Within WC, K₂FeGeTe₄ [I4̄2m] (+0.5% [001] uniaxial strain) is found to have a largest single-site spin moment (m_max) of 3.148 Bohr magnetons.